Computed values

SrGa2H2 (strontium gallium hydride) [P-3m1] / WC (remark: doubtful: it includes the strain energy of another functional's geometry) / enthalpy of formation: -0.44 eV atom⁻¹
CaPbPt3O8 (calcium lead platinum oxide) [R3m] / revTPSS (remark: doubtful: it includes the strain energy of another functional's geometry) / enthalpy of formation: -0.98 eV atom⁻¹